DFT results

[DFT (LDA)] TaNbN2 (P4/mmm) (remark: doubtful): N(E) within ~0.2 eV of EF = 0.457 states/eV per atom
[DFT (LDA)] MoP (P6_3/mmc), biaxial ε∥ = +1.5%, (10-10) plane: N(E) within ~0.2 eV of EF = 0.439 states/eV per atom